{"formula": "gallium(III) nitride", "case": "Na_Ga, charge +1, spin 3/2, about C3v symmetry, nucleus: N with 3 Ga at 1.90 to 1.91 Å and 1 Na at 2.22 Å, 3.55 Å from the atom with the most spin", "xc": "PBEsol on HSE06 geometries", "isotropic ¹⁴N hfcc [MHz]": 3.52, "¹⁴N anisotropic hyperfine constant b (A∥ = a + 2b) [MHz]": 4.03, "¹⁴N nuclear quadrupole coupling constant [MHz]": -0.15, "Voronoi atomic spin population ρ [electrons]": 0.283}